formula & case & method & remark & result \\
\hline
gas-phase abstraction Ir(acac)3 + OH → Ir(CH3C(O)CHC(CH2)O)(acac)2 + H2O & acac: acetylacetonate & PBE0-D3(BJ)//ωB97X-D3(BJ) & the same calculation in ωB97M-V missed its lab check on activation energies & Δ‡H at 298 K (doublet PES, referenced to separated reactants) -23.7 kJ mol⁻¹ \\
gas-phase abstraction Al(CH3CH(CH3)O)(CH3)2 + O → Al(CH3CH(CH3)O)(CH2)(CH3) + OH & - & PBE0-D3(BJ)//ωB97X-D3(BJ) & the same calculation in ωB97M-V missed its lab check on activation energies; the saddle lies below the separated products & ΔH‡ (298 K, triplet path, vs. separated reactants) -118.2 kJ mol⁻¹ \\
gas-phase protonolysis MoOF$_4$ + (CH$_3$)$_3$CNH$_2$ → MoO((CH$_3$)$_3$CNH)F$_3$ + HF & - & r2SCAN-D4//ωB97X-D3(BJ) & the same calculation in ωB97M-V missed its lab check on activation energies & ΔH‡ (298 K, singlet path, vs. separated reactants) 18.9 kJ mol⁻¹ \\
gas-phase abstraction ScCp2Cl + SiH3 → ScCp2 + SiH3Cl & - & ωB97M-V//ωB97X-D3(BJ) & this method missed its lab check on activation energies; the saddle lies below the separated products & Δ‡H at 298 K (doublet PES, referenced to separated reactants) -26.3 kJ mol⁻¹ \\
the gas-phase protolysis SiBr2(NH2)2 + NH3 → SiBr(NH2)3 + HBr & - & ωB97M-V//ωB97X-D3(BJ) & this method missed its lab check on activation energies; the saddle lies below the separated products; a lower saddle may exist & ΔH‡ (298 K, singlet path, vs. separated reactants) -3.3 kJ mol⁻¹ \\
the gas-phase oxidative addition Pt(CH3)2(CO)2 + SiH2Cl2 → PtH(SiHCl2)(CH3)2(CO)2 & - & PBE0-D3(BJ)//ωB97X-D3(BJ) & the same calculation in ωB97M-V missed its lab check on activation energies & ΔH‡ (298 K, singlet path, vs. separated reactants) 68.2 kJ mol⁻¹ \\
gas-phase abstraction Ru(cod)(CO)3 + O → Ru(cyclo[CH2CH2CHCHCH2CHCHCH])(CO)3 + OH & cod: 1,5-cyclooctadiene & PW6B95-D3(BJ)//ωB97X-D3(BJ) & the same calculation in ωB97M-V missed its lab check on activation energies; the saddle lies below the separated products & ΔH‡ (298 K, triplet path, vs. separated reactants) -106.0 kJ mol⁻¹ \\
gas-phase protolysis Co(EtCp)2 + HCl → Co(EtCp)Cl + EtCpH & EtCpH: 1-ethylcyclopentadiene & PBE0-D3(BJ)//ωB97X-D3(BJ) & the same calculation in ωB97M-V missed its lab check on activation energies; part of the path wasn't followed, so the barrier may be higher & ΔH‡(298 K) from separated reactants on the quartet surface 38.1 kJ mol⁻¹ \\
the gas-phase ligand exchange WBr5 + SiH3N(CH3)2 → W(N(CH3)2)Br4 + SiH3Br & - & r2SCAN-D4//ωB97X-D3(BJ) (ωB97X-V for some structures) & not checked against measurements; strong spin-orbit coupling is left out & Δ‡H at 298 K (doublet PES, referenced to separated reactants) 10.4 kJ mol⁻¹ \\
the gas-phase abstraction Pt(CH3)2(CO)2 + NH2 → Pt(CH2)(CH3)(CO)2 + NH3 & - & ωB97M-V//ωB97X-D3(BJ) & this method missed its lab check on activation energies & Δ‡H at 298 K (doublet PES, referenced to separated reactants) 26.5 kJ mol⁻¹ \\
gas-phase reaction Sn(CH$_3$)$_2$(NH$_2$)$_2$ + NH$_3$ → Sn(CH$_3$)(NH$_2$)$_3$ + CH$_4$ & - & r2SCAN-D4//ωB97X-D3(BJ) & the same calculation in ωB97M-V missed its lab check on activation energies & ΔH‡ (298 K, singlet path, vs. separated reactants) 136.2 kJ mol⁻¹ \\
vapor-phase ligand metathesis of HfHCl$_3$ with SiH$_4$ giving HfH$_2$Cl$_2$ and SiH$_3$Cl & - & PW6B95-D3(BJ)//ωB97X-D3(BJ) & not checked against measurements; the saddle lies below the separated products & ΔH‡ (298 K, singlet path, vs. separated reactants) 91.1 kJ mol⁻¹ \\
gas-phase abstraction Cu(P(CH3)3)Cp + CH3 → Cu(P(CH2)(CH3)2)Cp + CH4 & - & PBE0-D3(BJ)//ωB97X-D3(BJ) & the same calculation in ωB97M-V missed its lab check on activation energies & Δ‡H at 298 K (doublet PES, referenced to separated reactants) 34.1 kJ mol⁻¹ \\
vapor-phase ligand metathesis of WOF$_4$ with GeH$_4$ giving WH(O)F$_3$ and GeH$_3$F & - & CCSD(T)//ωB97X-D3(BJ) & not checked against measurements; its basis overbinds saddles with such heavy atoms, so the barrier is probably too low & ΔH‡ (298 K, singlet path, vs. separated reactants) 104.8 kJ mol⁻¹ \\
gas-phase abstraction Rh(MeCp)(chd) + F → Rh(cyclo[CH2CHCHCHCHCH])(MeCp) + HF & chd: 1,3-cyclohexadiene & PBE0-D3(BJ)//ωB97X-D3(BJ) & the same calculation in ωB97M-V missed its lab check on activation energies & Δ‡H at 298 K (doublet PES, referenced to separated reactants) -161.3 kJ mol⁻¹ \\
gas-phase reaction PtF$_6$ + H$_2$O$_2$ → Pt(OOH)F$_5$ + HF & - & r2SCAN-D4//ωB97X-D3(BJ) & the same calculation in ωB97M-V missed its lab check on activation energies; strong spin-orbit coupling is left out & ΔH‡ (298 K, triplet path, vs. separated reactants) -54.9 kJ mol⁻¹ \\